diamond-cubic Ge, boron interstitial
functional: HSE
remark: the guest may have taken a host atom's site
distance from the B atom to its nearest neighbour, Ge (charge +1): 2.15 Å